Formula & Space group & Theory & Remark & Result & measured \\
\hline
CaV$_2$O$_6$ & C2/c, monoclinic & BEEF-vdW & doubtful: it includes the strain energy of another functional's geometry & heat of formation -2.68 eV/atom & CaV2O6 (C2/m): formation enthalpy -2330 kJ/mol (298 K) \\
Fe$_2$Pd$_3$Pt$_3$ & Fmmm, orthorhombic & DFT (PBEsol) & not the ground state & mean atomic volume 14.1 Å³ per atom & - \\